When O solute at the Σ7(321)[-111] STGB of fcc Rh (A = 0.81 nm² per solute) is calculated with DFT (r2SCAN) (remark: not checked against measurements; the host has moments that may be an artifact), the free-surface segregation energy from an interstitial site in bulk Rh (negative if bound) (solute left where the cleavage finds it) is -3.20 eV.